bulk PbF2 (space group Fm-3m), etch reaction PbF2(s) + HCOOH(g) → PbF(HCOO)(g) + HF(g) by HSE06-D3(BJ)//r²SCAN+rVV10 (remark: only r2SCAN+rVV10 has a lab check's verdict) → energy of the overall reaction per atom removed 2.20 eV
surface-fluorinated monoclinic HfO2(-111) (F coverage: 18.3 atoms/nm²), reaction Hf* + 4 F* + H(Me2amd)(g) → Hf vacancy + HfF3(Me2amd)(g) + HF(g) (Me2amd = N,N'-dimethylacetamidinate) at a top Hf atom (originally bonded to 6 F; already out on the surface, 6.3 Å from its lattice site), rebuilt surface structure, A_cell = 1.31 nm² by r²SCAN+rVV10 (remark: this method missed its lab check on which materials etch; the surface has many rebuilt forms, and lower ones may exist; the surface is metastable, as it has a lower form) → energy of the overall reaction per atom removed 2.79 eV
ZnF2 (101), reaction Zn* + 2 F* + CH4(g) → Zn vacancy + ZnF(CH3)(g) + HF(g) at a top Zn atom (originally bonded to 5 F), 1.32 nm² surface cell by RPBE//r²SCAN+rVV10 (remark: r2SCAN+rVV10 missed its lab check on which materials etch) → energy of the overall reaction per atom removed 2.63 eV
fluorinated bixbyite In2O3(111), with 3.4 F per nm², reaction In* + 3 F* + Hdmae(g) → In vacancy + InF2(dmae)(g) + HF(g) (dmae = 2-dimethylaminoethoxide) at a top In atom (originally bonded to 3 O and 3 F), 1.78 nm² cell by ωB97M-V//r²SCAN+rVV10 (remark: r2SCAN+rVV10 missed its lab check on which materials etch) → energy of the overall reaction per atom removed 5.79 eV
amorphous HfF4, reaction Hf* + 4 F* + 3 CH3OH(g) → Hf vacancy + HfF(OCH3)3(g) + 3 HF(g) at a top Hf atom (originally bonded to 6 F), 1.39 nm² surface cell by r²SCAN+rVV10 (remark: this method missed its lab check on which materials etch; one site of one small amorphous model) → energy of the overall reaction per atom removed 4.31 eV
clean (0001)-oriented α-Al2O3 slab, reaction Al* + 3 HCl(g) + 2 PEt3(g) → Al vacancy holding 3 H + AlCl3(PEt3)2(g) at a top Al atom (originally bonded to 3 O), 1.37 nm² surface cell by ωB97M-V//r²SCAN+rVV10 (remark: not checked against measurements) → energy of the overall reaction per atom removed -3.64 eV
FeCl2 (10-14), reaction Fe* + 2 Cl* + 2 pyridine(g) → Fe vacancy + FeCl2(py)2(g) (py = pyridine) at a top Fe atom (originally bonded to 5 Cl), 1.50 nm² surface cell by HSE06-D3(BJ)//r²SCAN+rVV10 (remark: not checked against measurements; includes a rearrangement of the surface; the vacancy's form may be peculiar to r2SCAN+rVV10) → energy of the overall reaction per atom removed 1.13 eV
CaF2 (111), reaction Ca* + 2 F* + TMEDA(g) → Ca vacancy + CaF2(TMEDA)(g) (TMEDA = tetramethylethylenediamine) at a top Ca atom (originally bonded to 7 F), 1.52 nm² surface cell by rev-vdW-DF2//r²SCAN+rVV10 (remark: not checked against measurements) → energy of the overall reaction per atom removed 4.30 eV
amorphous HfOF2, reaction Hf* + 4 F* + 4 SiI4(g) → Hf vacancy + HfI4(g) + 4 SiFI3(g) at a top Hf atom (originally bonded to 6 F), 1.39 nm² cell by RPBE//r²SCAN+rVV10 (remark: r2SCAN+rVV10 missed its lab check on which materials etch; one site of one small amorphous model) → energy of the overall reaction per atom removed 0.31 eV
NiF2 (110), reaction Ni* + 2 F* + PMe3(g) → Ni vacancy + NiF2(PMe3)(g) at a top Ni atom (originally bonded to 5 F), 1.20 nm² surface cell by RPBE//r²SCAN+rVV10 (remark: not checked against measurements; a structure isn't fully relaxed; another spin state is close in energy) → energy of the overall reaction per atom removed 1.38 eV
bulk solid phase of GaF3 (space group R-3c), etch reaction GaF3(s) + 3 HBr(g) → GaBr3(g) + 3 HF(g) by HSE06-D3(BJ)//r²SCAN+rVV10 (remark: only r2SCAN+rVV10 has a lab check's verdict) → energy of the overall reaction per atom removed 0.72 eV
β-ZrF4(100) carrying one extra ZrF4 formula unit, reaction Zr* + 4 F* + 4 HNMe2(g) → Zr(NMe2)4(g) + 4 HF(g) at the added Zr atom (originally bonded to 6 F), 1.54 nm² surface cell by ωB97M-V//r²SCAN+rVV10 (remark: r2SCAN+rVV10 missed its lab check on which materials etch) → energy of the overall reaction per atom removed 6.97 eV